Task: estimate the HSEsol result for zinc on the gallium site (ZnGa) in monoclinic InGaZnO4 (IGZO) (P2/m, monoclinic) (no cation disorder, lowest-energy defect geometry at each charge) (remark: the supercell may bias an open shell's anisotropy; not checked against measurements).
Answer: sensitivity of the defect formation energy to biaxial tensile strain in the (001) plane, charge state +1, electron chemical potential at the VBM -57 meV/% and ∂E_form/∂ε for [100] uniaxial loading with free lateral relaxation, tensile strain positive, charge +1, Fermi energy at the VBM -13 meV/%